{"compound": "SnTeS4", "space_group": "Pmn21", "system": "sheet, 3 layers", "method": "DFT-LDA", "average electron effective mass [m₀]": 0.46}
{"compound": "ScHfMn4", "space_group": "F-43m", "system": "V substituting for Mn, 1 in 16", "method": "PBEsol+DMFT", "largest long-lived d-shell local moment in the paramagnetic state [Bohr magnetons]": 0.692, "highest instantaneous on-site magnetic moment of the d electrons [Bohr magnetons]": 2.153}
{"compound": "Y3AlSe2", "space_group": "Immm", "system": "(001) surface, 6.3 Å film", "method": "GGA-PBEsol", "surface energy σ [J m-2]": 1.2}
{"compound": "TiHf3C2N2", "space_group": "C2/m", "system": "neutral nitrogen interstitial, supercell size: 48 atoms, reference: pure elements", "method": "rev-vdW-DF2", "remark": "doubtful: it includes the strain energy of another functional's geometry", "E_f [eV]": 2.9}